Computed values

| formula | space group | system | theory | remark | result |
|---|---|---|---|---|---|
| amorphous SiO2 with a surface OH density of 4.1 nm⁻² | - | band of the umbrella of CH3 bonded to N (2 modes per cell) at the reacting site before the step O-H* + (O)2Hf(C5H5)(NMe2)* → (O)3Hf(C5H5)* + HNMe2 (earlier: HfCp(NMe2)3 binds at O-H and loses NMe2 as HNMe2, then the grafted group loses NMe2 as HNMe2 to another O-H), cell area 1.5 nm² | r2SCAN+rVV10 | such values missed their lab check in r2SCAN+rVV10; one small patch, and a learned potential made the glass | harmonic wavenumber (intensity-weighted mean) 1443 cm-1; harmonic wavenumber with D in place of H 1095 cm-1 |
| OH/Si(111) at 1 ML coverage (one OH atop each surface Si) | - | band of the Hf-O stretch of O bonded to Hf and Si (mixed with the motion of the slab's own bonds; one mode per cell) at the reacting site after the step O-H* + HfCl4 → O-HfCl3* + HCl, cell area 1.2 nm² | GGA-PBEsol | an idealized termination; the product may have lower forms | harmonic wavenumber 462 cm-1 |
| hydroxylated α-Al2O3(0001), with 15.3 bridging OH per nm² | - | band of the O-H stretch of weakly hydrogen-bonded OH bonded to two Al (the higher in wavenumber of 2 such; one mode per cell) at the reacting site before the step O-SiMe3* + ZnEt2 → O-ZnEt* + SiMe3Et (earlier: SiMe3(NMe2) binds at O-H and loses NMe2 as HNMe2), 1.4 nm² cell | r2SCAN+rVV10 | such values missed their lab check in r2SCAN+rVV10 | harmonic wavenumber 3890 cm-1; harmonic wavenumber with D in place of H 2831 cm-1 |
| clean a-InGaZnO4 | - | band of the umbrella of CH3 bonded to Al (the lower in wavenumber of 2 such; one mode per cell) at the reacting site before the step AlMe2* → AlMe* + Me* (earlier: AlMe3 monomer dissociates at its bond to Me), cell area 1.2 nm² | rev-vdW-DF2 | such values missed their lab check in r2SCAN+rVV10; one small patch, and a learned potential made the glass | harmonic wavenumber 1137 cm-1 |
| pristine Rh(111) | - | band of the bend of NH bonded to N and two Rh (the lower in wavenumber of 2 such; one mode per cell) at the reacting site after the step N2H4 → NHNH2* + H* (N2H4 dissociates at a bond to H), cell area 1.0 nm² | GGA-PBEsol | such values missed their lab check in r2SCAN+rVV10; the product may have lower forms | harmonic wavenumber 658 cm-1 |
| hydroxylated monoclinic HfO2(001), with 7.6 bridging OH per nm² | - | band of the O-H stretch of OH bonded to two Hf and Mo (one mode per cell) at the reacting site after the step O-H* + MoO2Cl2 → O-MoO2Cl* + HCl, 1.1 nm² cell | GGA-PBEsol | such values missed their lab check in r2SCAN+rVV10; the product may have lower forms | harmonic wavenumber 3623 cm-1 |
| wurtzite zinc oxide | No. 186 | Al–Cu complex (Al_Zn–Cu_Zn), charge 0, C1 symmetry, local vibrational mode: the 2nd highest of 7, mainly a stretch of O-Al | RPBE at r2SCAN's lattice | its lab check passed, but had no case like this; the structure may be metastable in r2SCAN | harmonic wavenumber 687 cm-1 |
| wurtzite gallium nitride | - | P–N complex (P_N–N_i), charge +1, C1 symmetry, local vibrational mode: the 2nd highest of 6 found about its light atoms | RPBE at r2SCAN's lattice | may lie within the host's longitudinal optical band | harmonic wavenumber 749 cm-1 |
| β-Si3N4(0001) with 6.0 NH2/nm² and 6.0 NH/nm² | - | gain peak (mostly the N-H stretch of NH bonded to two Si) in the infrared difference spectrum (after less before, reacting groups only, field normal to the surface, 20 cm-1 line width) of the step N-H* + B2H6 → N-B2H5* + H2, cell area 1.5 nm² | r2SCAN+rVV10 | such values missed their lab check in r2SCAN+rVV10; the product may have lower forms | harmonic wavenumber 3513 cm-1 |
| ZB gallium arsenide | - | B–O complex (B_Ga–O_As), charge +1, Cs symmetry, local vibrational mode: the highest of 4, mainly a stretch of O-B | HSE06 at r2SCAN's lattice | the structure may be metastable in r2SCAN | harmonic wavenumber (64-site cell, one k-point) 1320 cm-1 |
| pristine Mo(110) | - | band of the antisymmetric deformation of CH3 bonded to C (2 modes per cell) at the reacting site after the step Pt(MeCp)Me3 → Pt(MeCp)Me2* + Me*, cell area 1.1 nm² | rev-vdW-DF2 | such values missed their lab check in r2SCAN+rVV10; other bonds also changed, which the equation doesn't show; the product may have lower forms | harmonic wavenumber (intensity-weighted mean) 1419 cm-1 |